Calculated properties

r2SCAN+rVV10 predicts that C8N2F4 (space group P212121) has a magnetic moment per atom of 0.00 μB/atom.